DFT results

- an O vacancy near the interface of nitrided SiO2 on 4H-SiC(11-20), 2.6 Å into the amorphous SiO2 from interface 1, at a site bonded to 2 Si: HSE06 (remark: one site in one model; one charge is only metastable; its rebonding leaves an atom further out short of a bond; not converged with the cell's size; this method missed its lab check) transition level above valence band of 4H-SiC (+2/0) -0.22 eV, transition level below conduction band of 4H-SiC (+2/0) 3.36 eV, transition level above valence band of amorphous SiO2 (+2/0) 2.32 eV, transition level below conduction band of amorphous SiO2 (+2/0) 5.15 eV